Computed values

- WPtAg in P4/nmm, no. 129: DFT-r2SCAN (remark: without LO-TO splitting) highest Γ-point phonon frequency 219 cm⁻¹